formula & symmetry & system & method & remark & result \\
\hline
tetragonal TiNbCu & P4/nmm & - & optPBE-vdW & - & mean atomic volume 15.8 Å^3/atom \\
cubic Co$_{7}$Al & Fm$\bar{3}$m & -1.5% uniaxial strain along [001] & PBEsol & - & mean atomic volume 10.6 Å^3/atom \\
orthorhombic InAl$_{3}$Sb$_{4}$ & Pmm2 & - & PBEsol & - & mean atomic volume 30.4 Å^3/atom \\
tetragonal Pt$_{4}$Se$_{3}$S & I$\bar{4}$2m & - & PBEsol & doubtful: the cell and its end members may not have kept one structure & ΔE$_{mix}$ vs. P42/mmc PtS and P42/mmc PtSe 14.89 meV/atom \\